Calculated properties

[HSE] 4H-SiC, Mg replacing Si paired with F replacing C, 4H polytype, charge 0, spin 1/2, on the hexagonal site of C and the quasi-cubic site of Si, about C1 symmetry, nucleus: Si with 4 C at 1.86 to 1.89 Å, 2.93 Å from the atom with the most spin (remark: this charge is never the stable one; the isotropic part lacks core polarization): ²⁹Si a_iso = -22.7 MHz, b(²⁹Si) (A∥ = a + 2b) = -1.90 MHz
[HSE] diamond cubic Si [#227], interstitial Ni paired with substitutional B, charge 0, spin 1/2, about Cs symmetry, nucleus: Si with 4 Si at 2.36 to 2.44 Å and 1 Ni at 2.44 Å, 2.44 Å from the atom with the most spin, mean of 2 alike (remark: the isotropic part lacks core polarization): ²⁹Si a_iso = -7.50 MHz, b(²⁹Si) (A∥ = a + 2b) = -3.37 MHz